Calculated properties

BGa2O6Y [No. 15], holes / r2SCAN + spin-orbit coupling / Seebeck coefficient α for a doping density of 1e+18/cm³ at 300 K 647 uV/K / Seebeck coefficient α for a doping density of 1e+19/cm³ at 300 K 450 uV/K / Seebeck coefficient α for a doping density of 1e+20/cm³ at 300 K 262 uV/K / Seebeck coefficient α for a doping density of 1e+21/cm³ at 300 K 124 uV/K
GeHfPt [No. 62] / r2SCAN + spin-orbit coupling (remark: The undoped crystal's own electrons and holes change the coefficient by 10 μV/K or more up to 10²⁰ per cm³ at 300 K, up to 10²¹ at 600 K and up to 10²¹ at 900 K, and the second set's often at heavier doping and lower temperature too. Those values, of which some even have their sign reversed, hang on the overlap, and on giving electrons and holes the same relaxation time. HSE06 gives these bands no gap) / intrinsic c-axis thermopower at 300 K -33 uV/K / intrinsic c-axis thermopower at 600 K -33 uV/K / intrinsic c-axis thermopower at 900 K -45 uV/K
GaMnS4Sc [No. 62], calculated at 300 K / r2SCAN meta-GGA / frequency at 50% cumulative lattice thermal conductivity for 100 nm grains 55 cm-1 / frequency at 90% cumulative lattice thermal conductivity for 100 nm grains 166 cm-1
BaLi2MgO8P2 [No. 147], holes / HSE06 + spin-orbit coupling / Seebeck coefficient α for a doping density of 1e+18/cm³ at 600 K 835 uV/K / Seebeck coefficient α for a doping density of 1e+19/cm³ at 600 K 636 uV/K / Seebeck coefficient α for a doping density of 1e+20/cm³ at 600 K 438 uV/K / Seebeck coefficient α for a doping density of 1e+21/cm³ at 600 K 242 uV/K